ClF2Fe (P42/mnm) by DFT (r2SCAN) => formation energy -2.08 eV per atom
Cu2Mn3NiO8 (R-3m) by DFT (r2SCAN) => formation energy -1.61 eV per atom
vanadium dioxide (P21/c) by r2SCANh => formation energy -2.69 eV per atom [expt.: formation enthalpy = -344 kcal/mol for V2O4, or -2.49 eV/atom (298 K)]
KNaCu2O4 (Cmcm) by r2SCAN+rVV10 => formation energy -1.16 eV per atom
BrCu6I5 (P3m1) by r2SCAN+D3 => formation energy -0.17 eV per atom
AgMnO6Se2 (P-1) by DFT (r2SCAN) => formation energy -0.97 eV per atom
Rb2Ni3Se4 (Fddd) by hybrid DFT (HSE06) => formation energy -0.87 eV per atom
NaLaS2 (R-3m) by r2SCAN+rVV10 => formation energy -2.09 eV per atom
AgAuCs2 (Fm-3m) by r2SCAN+rVV10 => formation energy -0.08 eV per atom
Hf6Ir16Si7 (Fm-3m) by DFT (r2SCAN) => formation energy -0.89 eV per atom
Cl6CoTl2V (Fm-3m) by r2SCAN+U => formation energy -1.26 eV per atom
LuO8TaVY (C2) by DFT (r2SCAN) => formation energy -3.38 eV per atom
Ba4CaIn2Sb (I4/mcm) by DFT (PBEsol) => formation energy -0.57 eV per atom
rhodium(III) iodide (C2/m), no spin by r2SCAN+rVV10 => formation energy -0.36 eV per atom [expt.: RhI3 (C2/m): formation enthalpy = -40 kcal/mol (298 K)]
BaN2Se2Ti2 (Immm) by DFT (r2SCAN) => formation energy -1.73 eV per atom
Ge3NiTb (Cmmm) by DFT (r2SCAN) => formation energy -0.62 eV per atom
LiMnO6P (C2/m) by r2SCAN+U => formation energy -1.92 eV per atom
Li3Tl2CuFe2Se6 (P2) by DFT (r2SCAN) => formation energy -0.71 eV per atom
Ca4VO5 (R-3m) by r2SCAN+U+rVV10 => formation energy -3.06 eV per atom
Ni3O6Os (R3) by DFT (r2SCAN) => formation energy -1.14 eV per atom
CuGe3Na2Y3 (Amm2) by DFT (r2SCAN) => formation energy -0.60 eV per atom
LuRh3Tl2 (P-3m1) by DFT (r2SCAN) => formation energy -0.40 eV per atom
AsO4Sb (P21/m) by hybrid DFT (HSE06) => formation energy -1.28 eV per atom
hexagonal barium fluoride by r2SCAN+rVV10 => formation energy -4.15 eV per atom [expt.: BaF2 (Fm-3m): formation enthalpy = -1200 kJ/mol (298 K)]